Calculated properties

We ran RPBE//rev-vdW-DF2 on SiH2Cl2 adsorbed on Si-terminated IrSi(011) (axes b < a < c) precovered with 2.5 CH2CHCH2 per nm² (1.57 nm² cell) (remark: the same calculation in rev-vdW-DF2 missed its lab check on clean surfaces; an adsorbed state may be short-lived) and found that its change in adsorption energy relative to the clean surface (positive = weaker binding) is -0.01 eV.
We ran PW6B95-D3(BJ)//ωB97X-D3(BJ) on the gas-phase oxidative addition of Si2H6 to Cu(acac) to form Cu(SiH3)2(acac) (acac: acetylacetonate) (remark: the same calculation in ωB97M-V missed its lab check on transition metals' reaction enthalpies; the bond is only partly broken in the product) and found that its ΔHr(T = 298 K) is -83.1 kJ/mol.
When cubic zinc-blende AlN with 4.17% of the cations substituted by Ga and 4.17% by Gd (stress-free, one quasi-random Al44Ga2Gd2N48 cell) is calculated with r²SCAN+rVV10, the effective coordination of N atoms is 3.9 and the d_mean(N), bond length is 1.901 angstrom.
When an O atom (bonded to 1 In and 3 Zn; 3.48 Å from the defect) at an O vacancy with one H 2.6 Å away (charge -1; as H on metal; the missing O was bonded to 3 In and 1 Zn; the metals nearest to the vacant site are In at 1.8 Å, Zn at 2.3 Å, In at 2.3 Å, In at 2.6 Å and Zn at 2.8 Å) in amorphous indium gallium zinc oxide with an atomic ratio of In:Ga:Zn = 2:1:3 is calculated with r2SCAN (remark: not checked against measurements; a learned potential made the glass; it may ionize in a larger cell; metals trap two of the electrons, and in HSE06 such forms are almost never as stable as charge +1; without the cell's charged background, about 0.2 eV higher per unit of positive charge; with the core hole its sign may differ), the O 1s binding energy shift in the initial-state approximation, relative to the O mean in the pristine film is 0.52 eV and the O 1s BE shift (initial state only, same atom, defective minus pristine) is -0.02 eV.
When the ligand transfer F* + SiCl3(CH3) → Cl* + SiFCl2(CH3), which hands Cl to a top Al atom (originally bonded to 5 F) on α-AlF3(01-12) at its fivefold site (1.92 nm² cell) is calculated with HSE06-D3(BJ)//r²SCAN+rVV10 (remark: r2SCAN+rVV10 missed its lab check on barriers), the energy barrier from the adsorbed state is 0.36 eV, the energy of the transition state relative to the isolated reactants is -0.45 eV and the energy barrier of the back reaction from the adsorbed products is 0.20 eV.
When a PtSe2-supported SnSSe layer (Se-Sn-S upward) in AbC BaC registry (sites lettered from the bottom, anions in capitals, strained to a common lattice) is calculated with rev-vdW-DF2 (remark: not checked against measurements; sensitive to the choice of valence shells), the stacking energy with respect to AbC AcB is -2.81 meV per unit cell and the interlayer distance between facing atomic planes is 3.006 angstrom.
When gaseous ZnCl(NH2) (name: amidochlorozinc) is calculated with binary-encounter-Bethe (BEB) theory on Hartree-Fock orbitals with an ωB97M-V threshold (remark: this method missed its lab check), the maximum of the total ionization cross section σ_ion(E) for electron collisions is 8.42 Å².
When a Si-on-Hf substitution in ordered Hf0.5Zr0.5O2 in Pc (polar orthorhombic phase, Hf and Zr in alternate (001) planes, charge -1, C1 symmetry, local vibrational mode: the only one, mainly a stretch of O-Si) is calculated with RPBE at r²SCAN's lattice (remark: its lab check passed, but had no case like this), the mode frequency (harmonic) is 784 cm⁻¹.
We ran LAK on r²SCAN geometries on an H atom (of a hydroxyl; nearest O at 1.007 and 1.66 Å; its O has Ga at 1.92 Å (which has 4 O), Zn at 2.21 Å (3 O), In at 2.23 Å (6 O)) at interstitial H (charge -1; as a hydroxyl; nearest metals Ga at 2.3 Å, Zn at 2.6 Å, In at 2.7 Å, Ga at 2.8 Å and In at 2.8 Å) in amorphous In-Ga-Zn oxide (In:Ga:Zn = 3:1:2) (remark: such values missed their lab check, which had only other elements; a learned potential made the glass; it may ionize in a larger cell; metals trap two of the electrons, and in HSE06 such forms are almost never as stable as charge +1) and found that its ²H NMR quadrupolar coupling parameter C_Q is 0.176 MHz and its asymmetry parameter η of the electric field gradient tensor is 0.06.
When ZrCl4 adsorbed on the Pt(111)(2×2)-O surface with O in fcc hollows at 1/4 ML (coverage 0.94 per nm², intact) is calculated with r²SCAN+rVV10 (remark: not checked against measurements; a bond of the surface opens), the adsorbate binding energy Eb (more negative = stronger binding) is -2.18 eV.
When the etch step (*O)2SiF2 + HF(g) + H2O(g) → (*O)SiF3 + *OH + H2O(g) (HF breaking the Si-O back bond, with H2O as the proton's relay; once the site has reacted with 1 HF) on a-SiO2 slab carrying 1.4 free OH per nm² of surface (at the Si that starts bonded to F at 1.58, F at 1.58, O at 1.59 and O at 1.61 Å, whose 1.61 Å bond breaks, 1.45 nm² cell) is calculated with r²SCAN+rVV10 (remark: one patch of a glass that a learned potential made; one site of one small amorphous model; the surface is metastable, as it has a lower form), the vacuum-referenced highest occupied eigenvalue of the slab prior to the step is -8.19 eV and the lowest unoccupied level of the slab relative to the vacuum level before reaction is -2.19 eV.
We ran a mean-field microkinetic model on optB88-vdW//rev-vdW-DF2 (worse than guessing on published processes) on thermal atomic layer deposition of RhSi from RhCl3 and then SiH3N(CH3)2 on the silicon-terminated RhSi(011) surface (MnP structure, b < a < c) (doses: 10 Pa for 2 s then 100 Pa for 10 s, with 5 s purges) (remark: this model missed its lab check; growth from the precursor alone may be false; some by-products' volatility is assumed; saturation is unsure, as dense layers rebuild the surface; a dose's limit may be the assumed depth at some temperatures; near this end, the deposit may be partly another silicide or the metal) and found that its ALD process window, max. temperature (50–400 °C scanned) is 125 °C.
We ran HSE06+D3(BJ)//r²SCAN+rVV10 on Sn_6 on β-Si3N4(10-10) (4.5 NH2 nm⁻² and 4.5 NH nm⁻²) (unreacted with the surface) (remark: the same calculation in r2SCAN+rVV10 missed its lab check; the flat form isn't level) and found that its energy of the heaped or upright form relative to the flat-lying form is -1.31 eV.
We ran PBE0-D3(BJ) on r²SCAN+rVV10 geometries on the reaction Si-O + HBr → Si-Br + H-O of one molecule with one Si-O bond in amorphous SiO2 with one OH group to six Si (modelled as Si36O75H6) (at one 1.64 Å bond picked for a low transition state, with the attacked Si bonded to 4 O, and the leaving O to 2 Si at an angle of 125° to the bond) (remark: barely checked against measurements; the glass is a bond-switching model; probably about 0.2 eV too low, to judge by coupled cluster on molecules; the highest of 2 saddles; a higher saddle may lie on the way) and found that its transition-state energy relative to the gas-phase molecule and pristine glass is 0.60 eV and its Ea (from the molecule's lowest state next to the bond) is 1.11 eV.
We ran B2GP-PLYP-D3(BJ)//ωB97X-D3(BJ) on gas-phase dissociative electron capture by SnH3(hmds) giving neutral SnH3 and the hexamethyldisilazide anion (hmds: bis(trimethylsilyl)amido) (remark: not checked against measurements) and found that its reaction threshold energy from thermochemistry at 0 K is 0.95 eV.
When an O atom (bonded to 3 In and 1 Zn; 3.16 Å from the defect) at an O vacancy holding two H (charge 0; as two H on metals; the missing O was bonded to 1 In and 2 Zn; nearest metals Zn at 2.0 Å, In at 2.1 Å, Zn at 2.3 Å, In at 3.4 Å and In at 3.4 Å) in amorphous In-Zn oxide (In:Zn = 2:1) is calculated with HSE06 on r²SCAN geometries (remark: such values missed their lab check; a learned potential made the glass), the electric quadrupole coupling constant C_Q of the O-17 nucleus is 3.21 MHz.
When H in an interstitial position paired with an Y-on-Hf substitution in polar orthorhombic HfO2 in Pca2_1 (charge +1, spin 1/2, about C1 symmetry, nucleus: Hf with 7 O at 2.09 to 2.25 Å, 2.1 Å from the atom with the most spin) is calculated with PBEsol on HSE06 geometries (remark: the electron may be partly the host's own; the isotropic part lacks core polarization), the isotropic hyperfine coupling constant of ¹⁷⁷Hf is -13.7 MHz and the ¹⁷⁷Hf dipolar HFC A_dip (A∥ = A_iso + 2A_dip) is -0.38 MHz.
When a Fe-on-Sn substitution in tetragonal rutile SnO2 (in its lowest form at each charge) is calculated with HSE06 (remark: the supercell may bias an open shell's anisotropy; not checked against measurements), the lowest principal value of the defect elastic dipole, q = +1, Fermi energy at the valence-band maximum (expansion positive) is -15.8 eV, the middle of the three eigenvalues of the elastic dipole P, charge state q = +1, Fermi level pinned at the VBM, P > 0 for expansion is -14.4 eV and the largest principal elastic dipole component, q = +1, Fermi level referenced to and set at the VBM (positive sign for lattice dilation) is -9.0 eV.
We ran HSE06 on C on O's site next to Ca on Ga's site in β-Ga2O3 in C2/m (charge 0, spin 1/2, on the O site with 3 Ga at a mean 1.91 Å and the Ga site with 6 O at a mean 2.00 Å, about C1 symmetry, nucleus: O with 3 Ga at 1.84 to 1.91 Å, 2.93 Å from the atom with the most spin) and found that its isotropic ¹⁷O hyperfine constant A_iso is -20.4 MHz, its anisotropic ¹⁷O hyperfine coupling constant b (A∥ = a + 2b) is -4.36 MHz, its ¹⁷O quadrupolar coupling constant CQ is 6.60 MHz, its ηQ is 0.13, its ∫(ρ↑ − ρ↓) dV over the atom's Voronoi cell is 0.026 electrons and its l = 0 projected spin population in the atom's PAW sphere is 0.002 electrons.
When Ru(CO)4 adsorbed on Ru/Si-terminated CsCl-type RuSi(110) precovered with 5.1 Cl per nm² (0.97 nm² cell) is calculated with RPBE//rev-vdW-DF2 (remark: the same calculation in rev-vdW-DF2 missed its lab check on clean surfaces; the layer rearranges into a higher form than its reference, and a lower one may exist), the adsorption energy ΔE_ads (exothermic negative) is -1.20 eV.
When Tl_i in amorphous Al2O3 (charge 0, mean over cells' lowest sites) is calculated with r2SCAN (remark: a learned potential made the glass; charge or spin leaves the guest in some cells), the Bader charge of Tl is 0.27 e and the total magnetization is 1 μB.
We ran r²SCAN on PBEsol geometries on W on Nb's site at the 1/2⟨111⟩ edge dislocation in Nb in Im-3m (Burgers vector 1/2⟨111⟩, line along ⟨112⟩, glide plane (110), one defect per 8.0 Å of line) (remark: this method missed its lab check in other metals; only the best place tried, as it's hardly bound or is repelled) and found that its Eb to the dislocation, positive if attractive is -0.07 eV.
When N in an interstitial position in ordered Ga0.5Al0.5Sb in P-4m2 (an ordered alloy) is calculated with r²SCAN+rVV10 with HSE06 band edges (remark: a lower state may be missing), the no-phonon line energy for hole trapping by the defect in charge state -1 is 0.63 eV, the relaxation energy for hole capture in charge state -1 is 0.22 eV and the classical barrier for nonradiative hole capture in charge state -1 is 0.20 eV.
When Zr in P6_3/mmc (in shear on (10-10) along [-12-10], other stresses relaxed) is calculated with r2SCAN, the shear force per unit deformed area at 1.4% shear strain is 0.60 GPa, the shear force per unit deformed area at 3.5% shear strain is 1.53 GPa, the shear force per unit deformed area at 5.2% shear strain is 2.22 GPa, the shear force per unit deformed area at 6.1% shear strain is 2.52 GPa, the shear force per unit deformed area at 7% shear strain is 2.77 GPa and the shear force per unit deformed area at 7.9% shear strain is 2.95 GPa.
When the aqueous conversion of [Ta(C5H9NO2)(OH)5] (octahedral, singlet, ligand bound by 1 carboxyl O, protonated at amine N) to [Ta(C5H8NO2)(OH)4] (octahedral, singlet, ligand bound by 1 amine N and 1 carboxyl O) (balanced by liquid water; ligand, in any protonation state: L-prolinate) is calculated with ωB97M-V/SMD//B3LYP-D4 with 12 explicit outer waters and a learned potential's vibrations (remark: not checked against measurements; unsure by about 10 kJ/mol), the standard Gibbs energy change (ΔG°, 25 °C) is 3.0 kJ/mol.
When F in an interstitial position in V2N in P-31m (most stable site, F next to 6 V and 8 N, F taken from F2 gas) is calculated with r2SCAN (remark: not checked against measurements), the heat of solution without zero-point correction is -0.70 eV and the heat of solution with zero-point correction is -0.68 eV.
We ran r2SCAN on V on Ta's site in amorphous Ta50N32O18 (mean over sites) (remark: not checked against measurements; a learned potential made the glass; some hops end in hardly any well; sites were chosen for an easy hop of the host's atom) and found that its Em into a neighbouring V_Ta is 0.97 eV.
We ran ωB97M-V/SMD//B3LYP-D4 on silicon–hydrogen bond cleavage in SiH2(OH)-H by HF under aqueous conditions (3 further explicit waters, etchant at 1 mol/L, associative path) (remark: this method missed its lab check) and found that its electronic energy of the entrance-channel complex relative to the separated-reactant asymptote is -22.4 kJ/mol, its electronic energy of TS1 (Si–F bond formation and 2 H transfers) relative to the separated reactants is 3.5 kJ/mol, its electronic energy of the intermediate adduct with respect to the isolated reactants is 1.3 kJ/mol, its electronic energy at the second saddle point (breaking Si···H bond, transfer of H) with the separated reactants taken as zero is 22.4 kJ/mol and its electronic energy of the product complex relative to the isolated reactants is -103.7 kJ/mol.
When Nb_1 on Cu(100) is calculated with r²SCAN+rVV10 (remark: this method missed its lab check on metal adatoms), the adsorption energy relative to the free atom (negative = bound) is -3.722 eV.
When Al_1 on Rh(110) is calculated with PBEsol, the energy change on exchange with a surface atom is 0.048 eV.
When Co substituting for Cu at the Σ5 (310)[001] symmetric tilt grain boundary in θ-CuAl2 (1.1 solute atoms per nm²) is calculated with LAK + Landauer transport (remark: the same calculation in r2SCAN missed its lab check on pure metals' clean boundaries; may include another fault beside the boundary; may not be converged), the ΔRA relative to the clean boundary is 0.048 fΩ m², the AR is 0.572 fΩ m², the mean reflection coefficient for electrons is 34.2 % and the Landauer conductance per unit area is 0.5983 ×10¹⁵ S/m².
We ran r2SCAN on vacancy-mediated migration of K in TiB2 in P6/mmm (on Ti's site, paired with a vacancy of Ti) and found that its QB(K, TS) from Bader charge analysis is 0.43 e, its μ(K) at the transition state is 0 μB, its relaxation volume at the saddle point is 14.2 Å³, its nearest potassium-titanium distance at the transition state is 2.28 angstrom and its nearest potassium-boron distance at the transition state is 2.47 angstrom.